First-principles data

bare Co(0001) versus amorphous SiO2 with 4.1 OH per nm², initial uptake of MoCl5 after the inhibitor (dimethylamino)trimethylsilane (100 Pa; a layer with a one-molecule gap in each cell wherever it stays), precursor at 10 Pa
functional: transition-state theory on rev-vdW-DF2//r²SCAN+rVV10 (no better than guessing on published processes)
remark: this method missed its lab check on sticking probabilities; first steps on ideal surfaces, not a film's selectivity; one patch of a glass that a learned potential made; the slab has a lower form; this approach missed its lab check on selectivity; uptake on Co(0001) is rough
log10 of the uptake rate ratio of Co(0001) to SiO2 at 250 °C: 8.4